Compound; Symmetry; Method; Result
HfIr2Si; Cmcm; r²SCAN; "zz component of the Ir electric-field-gradient tensor in its principal axis system 16.1 ×10²¹ V/m²; Ir quadrupolar asymmetry parameter η_Q 0.81; magnitude of the Ir quadrupole coupling constant 317 MHz; max. NQR freq. (Ir) 175 MHz; zz component of the Hf electric-field-gradient tensor in its principal axis system -5.26 ×10²¹ V/m²; Hf quadrupolar asymmetry parameter η_Q 0.32"
AuCl3Cs4; Cmmm; r2SCAN+rVV10; "zz component of the Au electric-field-gradient tensor in its principal axis system 0.52 ×10²¹ V/m²; Au quadrupolar asymmetry parameter η_Q 0.97; magnitude of the Au quadrupole coupling constant 6.93 MHz; max. NQR freq. (Au) 3.96 MHz"
Au3Cu2Sr; P6/mmm; r²SCAN; "zz component of the Au electric-field-gradient tensor in its principal axis system -20.4 ×10²¹ V/m²; Au quadrupolar asymmetry parameter η_Q 0.89; magnitude of the Au quadrupole coupling constant 269 MHz; max. NQR freq. (Au) 151 MHz"
AlSiY2; Pmc21; r²SCAN; "zz component of the Al electric-field-gradient tensor in its principal axis system 1.26 ×10²¹ V/m²; Al quadrupolar asymmetry parameter η_Q 0.87; magnitude of the Al quadrupole coupling constant 4.48 MHz; max. NQR freq. (Al) 1.21 MHz; Si quadrupolar asymmetry parameter η_Q 0.10"